Simulation summary

r2SCAN+U predicts that trigonal KMgUCl6 (P-31c, no. 163) has an electron effective mass m* of 11.00 m0.
r2SCAN gives tetragonal Ti2In (I4/mmm, no. 139) a real part of the dielectric function at 633 nm of 3.2 and an imaginary part of the relative permittivity at 633 nm of 21.